Crystal & Symmetry & Case & Theory & Remark & Result \\
\hline
RuCl2(CO)3* + Si* → RuCl(CO)3* + SiCl* on Ru(0001) predosed to 12.6 Si per nm² & - & lateral cell area: 1.59 nm² & RPBE//rev-vdW-DF2 & the surface itself rearranges; an adsorbed state may be short-lived; it may split as it lands; the layer has a lower arrangement that the search missed; the barrier may be far too high, as the path may not begin at the reactant's lowest pose; the search may have missed a lower arrangement of the layer & activation energy E$_{a}$ (reference: reactants adsorbed separately) 0.96 eV \\
otherwise H-covered Si(001)-2×1 & - & band of the Ge-B stretch of BH2 bonded to Ge and Si (mixed with the Si-B stretch of BH2 bonded to Ge and Si; one mode per cell) at the reacting site after the step B2H6(g) → BH3* + BH3(g) (at the two atoms of one dimer (bare Si and bare Ge)), 2.4 nm² cell & rev-vdW-DF2 & not checked against measurements; the product may have lower forms & integrated IR absorption intensity per cell, polarised along the surface normal 0.4 km/mol \\
θ-TaN(0001), with a full layer of NH in the places of the next N & - & Ta atom (in Cl3H2NTa; bonded to N and 3 Cl, and to N of the surface) of the adsorbed product of the step N-TaCl4* + NH2 → N-TaCl3(NH2)* + Cl (earlier: TaCl5 binds at N-H and loses Cl as HCl), adsorbate coverage of 1.12 per nm² & RPBE ΔSCF on r2SCAN+rVV10 geometries & its lab check passed, but had no case like this; an idealized termination; the slab is probably too thin, so it may be 0.4 eV off; its calibration, in a metal, may not carry over; the product may have lower forms; less sure for a transition metal in a compound & Ta 4f7/2 BE (vs. E$_{F}$, one-point calibration to experiment) 24.39 eV \\
a-InGaZnO (In:Ga:Zn = 1:3:6) & - & O atom (bonded to 1 Ga and 3 Zn; 2.81 Å from the defect) at an O vacancy with one H 2.9 Å away (charge -1; as H on metal; the missing O was bonded to 1 Ga and 3 Zn; the metals nearest to the vacant site are Zn at 1.7 Å, Ga at 1.7 Å, Zn at 1.7 Å, Zn at 2.6 Å and Zn at 2.9 Å) & HSE06 on r2SCAN geometries & such values missed their lab check; a learned potential made the glass; metals trap two of the electrons, and in HSE06 such forms are almost never as stable as charge +1 & C_Q (e²qQ/h) of ¹⁷O 2.44 MHz \\
m-HfO$_{2}$ & - & point defect $\mathrm{Ni_{Hf}}$, charge state -2, 2 unpaired electrons & r2SCAN & - & off-center displacement of Ni 0.23 angstrom \\
MoP & P$\bar{6}$m2 & vacancy-mediated Ga diffusion, substitutional on the P site, paired with V_P & PBEsol on r2SCAN geometries & the same calculation in r2SCAN missed its lab check & activation energy of diffusion at a fixed vacancy concentration 1.92 eV \\
Ga/Y co-doped zinc-blende AlN (12.5% Ga and 12.5% Y, as fractions of cation sites) & - & σ = 0, single SQS configuration, Al$_{36}$Ga$_{6}$Y$_{6}$N$_{48}$ & r2SCAN+rVV10 & - & effective coordination number around Al 4.0; average bond length of Al 1.904 angstrom; effective coordination number around Y 4.0; average bond length of Y 2.196 angstrom; effective coordination number around Ga 4.0; average bond length of Ga 1.962 angstrom \\
Ga_Al near the Al$_{2}$O$_{3}$/cation-terminated In$_{0.5}$Ga$_{0.5}$As(001) interface & - & 1.6 Å into the amorphous Al2O3 from interface 2, the lower cation-terminated (001) face of In0.5Ga0.5As against Al2O3, at a site bonded to 4 O & r2SCAN & one site in one model; shallow levels aren't counted; includes a wider rearrangement of the stack & thermodynamically stable charge state for all Fermi levels in the In$_{0.5}$Ga$_{0.5}$As gap 0.00 e \\
Co_4 cluster on TiN(111) with NH at 100% of the next-layer N sites & - & most stable configuration found, no reaction with the surface & r2SCAN+rVV10 & this method missed its lab check; rests on an intact structure that is metastable against reacting with the surface; an idealized termination & average binding energy per atom of the supported cluster, free-atom reference (positive = bound) 3.23 eV \\
amorphous SiO$_{2}$ with 4.1 OH/nm² & - & band of the O-H stretch of hydrogen-bonded OH bonded to Si (one mode per cell) at the reacting site after the step O-H* + (O)2Hf(C5H5)(NMe2)* → (O)3Hf(C5H5)* + HNMe2 (earlier: HfCp(NMe2)3 binds at O-H and loses NMe2 as HNMe2, then the grafted group loses NMe2 as HNMe2 to another O-H), 1.5 nm² per periodic cell & r2SCAN+rVV10 & one small patch, and a learned potential made the glass; the product may have lower forms & mean internuclear distance r of the bonds taking part in the stretch 0.968 angstrom; interatomic force constant along the bond axis, from the Cartesian Hessian 46.5 eV/Å²; H-bond length d(H···O) 1.98 angstrom \\
GeSe$_{2}$ (amorphous) & - & reaction Ge-Se + H2 → Ge-H + H-Se of one molecule with one Ge-Se bond, single typical site: bond length 2.37 Å, Ge under attack with 4 Se neighbors, departing Se with 2 Ge neighbors and a bond angle of 98° & PBE0-D3(BJ) on r2SCAN+rVV10 geometries & a learned potential made the glass & calculated Γ-point band gap of the cell before the molecule is introduced 2.25 eV; calculated E$_{g}$(Γ) of the cell in the reactant complex 2.25 eV; calculated transition-state band gap at Γ 2.26 eV; calculated E$_{g}$ (supercell, Γ, product state) 2.27 eV \\
chlorine interstitial (Cl_i) in a-In-Ga-Zn-O with In:Ga:Zn = 1:1:2 & - & - & HSE06 (relaxed in HSE06) & a learned potential made the glass; not checked against measurements; a lower hop is often missed; one hop doesn't show how mobile it is & std. dev. over sites of the minimum single-hop Cl migration energy, charge state -1 0.53 eV \\
amorphous In-Zn oxide (In:Zn = 5:1) & - & O atom (bonded to 3 In and 1 Zn at 2.07 to 2.19 Å), defect-free, quenched sample 4 & r2SCAN with semicore states & such values missed their lab check; a learned potential made the glass & C_Q (e²qQ/h) of ¹⁷O 1.86 MHz \\
adsorbed PH$_{3}$ on bare Re(0001) & - & molecular adsorbate, areal density 0.95 nm⁻² & vdW-DF2 & the same calculation in r2SCAN+rVV10 missed its lab check; at best metastable, as a reacted form is lower in r2SCAN+rVV10 & adsorbate binding energy E$_{b}$ (more negative = stronger binding) -0.99 eV \\
4H-SiC & - & missing C atom adjacent to Si-site vanadium, 4H polytype, charge -2, spin 1/2, on the hexagonal site of C and the quasi-cubic site of Si, about Cs symmetry, nucleus: Si with 4 C at 1.84 to 1.92 Å, 3.26 Å from the atom with the most spin, mean of 2 alike & PBEsol on HSE06 geometries & - & Voronoi atomic spin population ρ 0.011 electrons \\
Be/Ti co-doped zinc-blende AlN (8.33% Be and 8.33% Ti, as fractions of cation sites) & - & σ = 0, single SQS configuration, Al$_{40}$Be$_{4}$Ti$_{4}$N$_{48}$ & r2SCAN+rVV10 & - & volume per cation 20.68 Å^3 \\
NO adsorbed on Rh(111) precovered with 1.9 (EtCp) per nm² & - & 1.57 nm² cell & rev-vdW-DF2 & - & smallest bond length between N of the adsorbate and Rh of the surface 2.02 angstrom; d(N–O) in the adsorbate 1.23 angstrom \\
baddeleyite (ZrO$_{2}$) & - & point defect $\mathrm{Ag_{Zr}}$, charge +2, spin 1/2, about C1 symmetry, nucleus: O with 1 Ag at 2.06 Å and 3 Zr at 2.19 to 2.38 Å, 2.72 Å from the atom with the most spin & PBEsol on HSE06 geometries & a lower, rearranged state exists & isotropic hyperfine parameter a for ¹⁷O -1.82 MHz; anisotropic ¹⁷O hyperfine coupling constant b (A∥ = a + 2b) -4.91 MHz; oxygen-17 quadrupole coupling constant (QCC) -7.08 MHz; Voronoi atomic spin population ρ 0.030 electrons \\
CsCl-type NiAl Σ3 (111)[1$\bar{1}$0] symmetric tilt boundary with Zn replacing Al & - & 1.76 solutes per nm² of boundary & LAK + Landauer transport & the same calculation in r2SCAN missed its lab check on pure metals' clean boundaries; the solute hardly binds there; the solute's site lies off the boundary plane; may not be converged & solute contribution to the specific grain boundary resistance 0.032 fΩ m²; Sharvin-corrected specific resistance 0.750 fΩ m²; mean electron reflection probability 44.7 %; areal Landauer conductance 0.5963 ×10¹⁵ S/m² \\
[Sn(C$_{2}$O$_{4}$)(OH)]- (solvent: water) & - & distorted trigonal pyramidal, singlet, ligand bound by 2 carboxyl O; ligand, in any protonation state: oxalate & ωB97M-V/SMD//B3LYP-D4 with no outer waters & - & HOMO energy -9.289 eV; lowest virtual orbital energy ε$_{L}$ (possibly a diffuse state) 0.807 eV; solvation energy ΔE$_{solv}$ in implicit solvent -283.3 kJ/mol; dipole moment μ about the centre of mass 15.52 D \\
NbC & Fm$\bar{3}$m & vacancy-mediated Sn diffusion, substitutional on the C site, paired with V_C & RPBE on r2SCAN geometries & not checked against measurements; the ideal crystal is unstable in this method; activation energies built on it missed their lab check & 3D migration barrier 2.61 eV; peak energy of the highest impurity–vacancy exchange step, measured from the most strongly bound impurity–vacancy pair 2.32 eV \\
gas-phase proton-transfer reaction MoH$_{2}$Cl$_{3}$ + H$_{2}$ → MoH$_{3}$Cl$_{2}$ + HCl & - & - & ωB97X-D3(BJ) & - & Mo-H distance (new bond, first product) 1.65 angstrom; Mayer bond order (MBO) of the newly formed Mo–H bond in the first product 0.95; net atomic charge of Mo in the first product by Hirshfeld partitioning 0.53 e; length of the newly formed H–Cl bond in the second product 1.28 angstrom; BO_Mayer(H–Cl) of the new bond in product 2 0.99 \\
SiO2 on the polar faces of 4H-SiC (model 4) & - & C atom (bonded to 3 Si at 1.88 to 1.90 Å and 1 P at 1.89 Å; bonded to the added P; 1.3 Å into the 4H-SiC from the interface at the Si face (0001) of 4H-SiC) at a C dangling bond (backed by three C, a C on a Si site of the top layer) with P in place of the C (charge 0; 0.6 Å into the 4H-SiC from the interface at the Si face (0001) of 4H-SiC) in a stack & HSE06 ΔSCF & atoms' shifts narrowly missed their lab check; one small model of the interface & C 1s CLS vs. the mean BE inside defect-free 4H-SiC 0.35 eV \\
AlIr & Pm$\bar{3}$m & vacancy-mediated Ti diffusion, substitutional on the Al site, paired with V_Al & RPBE on r2SCAN geometries & not checked against measurements; activation energies built on it missed their lab check & 3D migration barrier 3.16 eV; peak energy of the highest impurity–vacancy exchange step, measured from the most strongly bound impurity–vacancy pair 3.16 eV \\